{"compound": "alpha-SrGe(PO4)2", "system": "T/K = 300", "method": "r2SCAN", "a-axis phonon thermal conductivity κ_ph [W/(m K)]": 2.3, "b-axis lattice thermal conductivity [W/(m K)]": 4.8, "lattice thermal conductivity κ_l in the c direction [W/(m K)]": 2.8}